Simulation summary

Compound & Symmetry & Functional & Net moment [μB/atom] \\
\hline
orthorhombic Be$_{2}$AlPN$_{4}$ & Pmn2$_{1}$ & r2SCAN+rVV10 & 0.00 \\